cubic IrO<sub>3</sub> [Im-3, #204] by r²SCAN => ΔH<sub>f</sub> -0.53 eV atom⁻¹
hexagonal Ta<sub>2</sub>Ti<sub>2</sub>HfC<sub>4</sub>As [P6<sub>3</sub>/mmc, #194] by PBEsol => elastic shear modulus 163 GPa, Young's modulus E 403 GPa
LiCuMgSiS4 [I-4] by r²SCAN => ρ 2.68 g/cm3, energy relative to the most stable decomposition products 4 meV/atom, cohesive energy per atom 4.05 eV atom⁻¹
(210) cubic Pt<sub>2</sub>Er surface [Fd-3m, #227] by r²SCAN => surface energy 1.65 J m⁻²
(10-13) hexagonal AlNi<sub>2</sub>Si surface [P6<sub>3</sub>/mmc, #194], non-spin-polarized by r²SCAN => WF 4.77 eV
HfSiO4 [I41/amd], interstitial Na by the study of a defect (r2SCAN, against HSE06's band edges) => E<sub>form</sub> (mid-gap Fermi level, growth conditions favoring the defect) 2.31 eV, formation energy of interstitial Na at mid-gap, referenced to elemental Na 1.46 eV
(010) orthorhombic InMgY<sub>3</sub>CaSe<sub>8</sub> surface [Pmn2<sub>1</sub>, #31] by r2SCAN+rVV10 => surface energy 0.61 J m⁻²
ilmenite-type ZnGeO3 [R-3] by HSE06 => calculated E<sub>g</sub>^dir 4.56 eV
tetragonal Al<sub>8</sub>Cu<sub>4</sub>Y [I4/mmm, #139] by r²SCAN => ρ 4.77 g/cm3, energy relative to the most stable decomposition products -6 meV/atom, cohesive energy per atom 4.07 eV atom⁻¹, D(E<sub>F</sub>) 0.25 per eV per atom
triclinic Zr<sub>2</sub>Hf<sub>4</sub>BeCl<sub>12</sub> [P-1, #2], neutral v<sub>Cl</sub> defect by r2SCAN+rVV10 => total magnetic moment difference (cell with one vacancy minus perfect cell) 1 μB
cubic CrNb<sub>15</sub>C<sub>16</sub> [Im-3m, #229] by r²SCAN => bulk elastic modulus 305 GPa
(110) cubic OsTeS surface [P2<sub>1</sub>3, #198] by r²SCAN => surface energy 1.29 J m⁻²